formula & symmetry & theory & density [g/cm³] & energy above competing phases [meV/atom] & cohesive energy [eV/atom] \\
\hline
GeN & P$\bar{3}$m1 & r2SCAN+rVV10 & 5.31 & 235 & 4.39 \\